Computed values

| compound | space group | case | functional | remark | result | lab value |
|---|---|---|---|---|---|---|
| ThGeMoO₇ | #160 | - | r²SCAN | - | static relative permittivity 6.3 | - |
| Lu₂S | #166 | - | r²SCAN | the magnetic order is undecided | maximum local magnetic moment 0.02 μ_B; μ_0M 0.03 T; abs(P(E_F)) 42 %; energy of the lowest non-ferromagnetic order relative to the ferromagnetic state 1 meV per magnetic atom | - |
| LuRhIn5 | P4/mmm | - | phonons alone in PBEsol, at 300 K | - | electron λ_mfp(300 K) 11.2 nm | - |
| antiperovskite Ti3InC | Pm-3m | - | GGA-PBEsol | - | electrical resistivity at 300 K 39.9 micro-ohm cm | - |
| RhNbO4 | I41md | - | r2SCAN+rVV10 | - | volume 11.1 Å³ per atom | - |
| Dy₂MgO₂Cl₄ | #164 | temperature: 300 | r2SCAN+rVV10 | - | largest principal value of the lattice thermal conductivity tensor at 300 K from r²SCAN with van der Waals interactions 13.6 W m⁻¹ K⁻¹; κ_L (avg., isotopically pure, 300 K, r2SCAN-BTE) 9.47 W m⁻¹ K⁻¹; r2SCAN BTE 4ph share of heat-carrying phonon scattering at T = 300 K 6 %; MFP below which phonons contribute 50% of κ_lat at 300 K (r²SCAN, BTE) 34.9 nm | - |
| B4SeS3 | P3m1 | - | r²SCAN | - | mass density 2.98 g/cm3; energy above the lowest-energy combination of other phases 25 meV per atom; E_coh per atom 4.90 eV/atom | - |
| MgInPS | Pmn21 | - | HSE | - | calculated minimum direct band gap 1.88 eV; mass density 3.45 g/cm3; energy above the lowest-energy combination of other phases 52 meV per atom | - |
| Y4SiS3 | I4/mmm | - | r²SCAN | - | mass density 4.49 g/cm3; energy above the lowest-energy combination of other phases -8 meV per atom; DOS(E_F) 0.31 per eV per atom | - |
| K₂MgZrO₄ | #12 | - | r²SCAN | - | mass density 3.91 g/cm3; energy above the lowest-energy combination of other phases 44 meV per atom; E_coh per atom 5.28 eV/atom | - |
| sulvanite Cu₃NbS₄ | - | - | HSE | - | calculated minimum direct band gap 3.11 eV | - |
| MgHgPb | P4mm | - | r²SCAN | - | width of the photon-energy interval showing hyperbolic behaviour 0.00 eV; CIELAB chroma 2; lightness L* 92; CIELAB a* -2; b* value 2; lowest principal plasma energy 5.54 eV | - |
| SnF₂ | #129 | - | r2SCAN+rVV10 | - | mass density 5.67 g/cm3; E_coh per atom 4.13 eV/atom | SnF2 (C2/c): cohesive energy = 3.81 eV per atom (heats of formation); SnF2 (monoclinic, C2/c): density = 4.875 g/cm³ (single crystal, 293 K, X-ray) |
| C15 ThRu₂ | - | - | r²SCAN | - | mass density 12.94 g/cm3; energy above the lowest-energy combination of other phases 60 meV per atom; E_coh per atom 6.48 eV/atom | - |
| LaAgCdAs₂ | #156 | - | r²SCAN | - | ion-clamped dielectric constant (r²SCAN) 14.76 | - |
| Li3PS4 | Pna21 | - | r²SCAN | - | volume 20.3 Å³ per atom | - |